Simulation summary

sodium perrhenate (space group I4$_{1}$/amd, tetragonal); DFT-LDA; electron effective mass 3.00 electron masses
AlNi$_{5}$Se$_{2}$ (space group I4/mmm, tetragonal), +1.5% biaxial strain in the (001) plane; TASK; density of states within about 0.2 eV of the Fermi level 0.552 states/eV per atom
GaNaNi$_{2}$ (space group P6$_{3}$/mmc, hexagonal); r2SCAN meta-GGA (remark: without LO-TO splitting); highest zone-center phonon 289 cm⁻¹
Mo$_{2}$STe$_{7}$V$_{2}$ (space group P3m1, trigonal), +0.5% uniaxial strain along [0001]; rev-vdW-DF2; density of states within about 0.4 eV of the Fermi level 0.489 states/eV per atom; spin polarisation near the Fermi level -9.84 %; largest spin moment on one atom 0.812 μB; energy relative to the unstrained cell 0.049 meV/atom; uniaxial stress, positive in tension 0.186 GPa
HfZr2VS8 (space group C222); HSEsol; magnetic moment 0.08 μB per atom
C$_{12}$H$_{10}$Cl$_{2}$HgN$_{2}$O$_{4}$ (space group P$\bar{1}$, triclinic), at 1.5 GPa; HSE12 (remark: doubtful); hole mass (harmonic mean over directions) 1.686 m_e
InPS$_{3}$ (space group Immm, orthorhombic); DFT (PBEsol); formation energy -0.27 eV per atom
NiV$_{4}$ (space group Fmmm, orthorhombic); SevenNet-0 (machine-learned potential) (remark: without LO-TO splitting); highest zone-center phonon 202 cm⁻¹